DFT results

r2SCAN gives the (110) face of HgCu<sub>2</sub>GeSe<sub>2</sub>Te<sub>2</sub> in Fmm2 (6.0 Å slab) a surface energy per unit area of 0.46 J/m^2.
WC predicts that the (10-11) surface of Ru4Rh in P-3m1 (9.3 Å film) (remark: doubtful: it includes the strain energy of another functional's geometry) has a surface energy per unit area of 3.38 J/m^2.
PET-MAD-S 1.6 (machine-learned potential) predicts that the (111) face of L12 Ir<sub>3</sub>Ti (11.1 Å slab) has a surface energy per unit area of 2.78 J/m^2.
PET-OMat-S (machine-learned potential) gives the (010) face of Al<sub>2</sub>Co<sub>3</sub>Ti in Cmmm (18.3 Å slab) a surface energy per unit area of 2.06 J/m^2.
OFR2 gives the (100) face of ScTe<sub>4</sub> in P4/mcc (12.6 Å slab) (remark: doubtful: it includes the strain energy of another functional's geometry) a surface energy per unit area of 0.21 J/m^2.
HSE06 predicts that the (100) surface of Ti2NbCN2 in I4mm (4.6 Å film) (remark: doubtful: it includes the strain energy of another functional's geometry) has a surface energy per unit area of 3.19 J/m^2.
vdW-DF-cx gives the (10-10) face of Ga<sub>2</sub>IrBa in P6<sub>3</sub>/mmc (11.1 Å slab) (remark: doubtful: it includes the strain energy of another functional's geometry) a surface energy per unit area of 1.21 J/m^2.
PBEsol gives the (110) face of Al<sub>3</sub>Co<sub>2</sub>Fe in P4/mmm (4.0 Å slab) a surface energy per unit area of 2.35 J/m^2.
vdW-DF-cx predicts that the (10-11) face of Cu<sub>3</sub>Ag<sub>2</sub> in R-3m (9.4 Å slab) (remark: doubtful: it includes the strain energy of another functional's geometry) has a surface energy per unit area of 1.57 J/m^2.
optB88-vdW predicts that the (101) face of GaRuSr in P4/nmm (15.1 Å slab) (remark: doubtful: it includes the strain energy of another functional's geometry) has a surface energy per unit area of 1.08 J/m^2.
r2SCAN gives the (110) surface of Bi2OSF2 in Pmc21 (3.4 Å film) a surface energy per unit area of 0.37 J/m^2.
r2SCAN+SOC predicts that the (11-20) face of SnAuPdSb in P3m1 (4.2 Å slab) (remark: doubtful: it includes the strain energy of another functional's geometry) has a surface energy per unit area of 0.62 J/m^2.
TM predicts that the (100) surface of Al2S3 in C2/m (14.9 Å film) (remark: doubtful: it includes the strain energy of another functional's geometry) has a surface energy per unit area of 0.35 J/m^2.
r2SCAN+rVV10 gives the (0001) face of CuNi<sub>3</sub>Co<sub>2</sub> in P-3m1 (18.2 Å slab) (remark: doubtful: it includes the strain energy of another functional's geometry) a surface energy per unit area of 2.24 J/m^2.
HISS gives the (100) surface of Fe2CoPt in I-4m2 (3.6 Å film) (remark: doubtful: it includes the strain energy of another functional's geometry) a surface energy per unit area of 1.68 J/m^2.
PBEsol gives the (11-20) face of Ga<sub>5</sub>PAs<sub>3</sub>Sb in R3m (8.1 Å slab) a surface energy per unit area of 0.61 J/m^2.
HSE06 gives the (311) face of Cu3Au-type Ir<sub>3</sub>Nb (3.5 Å slab) (remark: doubtful: it includes the strain energy of another functional's geometry) a surface energy per unit area of 3.48 J/m^2.
r2SCAN predicts that the (100) face of potassium cyanamide (K<sub>2</sub>CN<sub>2</sub>) in C2/m (8.1 Å slab) has a surface energy per unit area of 0.55 J/m^2.
PBEsol gives the (110) face of BSi<sub>2</sub>As in I-42d (5.4 Å slab) a surface energy per unit area of 1.59 J/m^2.
PBEsol gives the (010) face of Sc<sub>6</sub>SiSe<sub>3</sub>S<sub>2</sub> in C2/m (11.2 Å slab) a surface energy per unit area of 1.08 J/m^2.
r2SCAN predicts that the (110) face of IrRuMnNb in F-43m (8.7 Å slab) has a surface energy per unit area of 2.50 J/m^2.
r2SCAN+D3(BJ)-ATM predicts that the (100) face of V<sub>2</sub>TiN in P4/nmm (7.5 Å slab) has a surface energy per unit area of 3.19 J/m^2.
optPBE-vdW predicts that the (11-20) face of PtZrGe in P6<sub>3</sub>mc (6.4 Å slab) (remark: doubtful: it includes the strain energy of another functional's geometry) has a surface energy per unit area of 1.88 J/m^2.
r2SCAN gives the (010) face of Sn<sub>2</sub>AuPdLa in P2<sub>1</sub>/m (6.9 Å slab) a surface energy per unit area of 0.99 J/m^2.